Simulation summary

Calculations on a freestanding sheet of ordered Sb2S1.5Se1.5 (space group Pmc21) (2L) with PBE+D3(BJ) (remark: doubtful) yield an ionization energy of 5.2 eV. Calculations on a neutral Te-on-S antisite (site 3 of 3) in Bi2Sb2S3Te3 (space group Cm) (30-atom cell, from the pure elements) with r2SCAN+D3(BJ) yield a defect formation energy of 0.3 eV. Calculations on CoNi4 (space group C2/m) with EAM (force field) yield a volume of 11 Å³/atom. With PBEsol, we obtain for a freestanding sheet of PdPtBr2Cl2 (remark: doubtful) an electron affinity (EA) of 4.8 eV.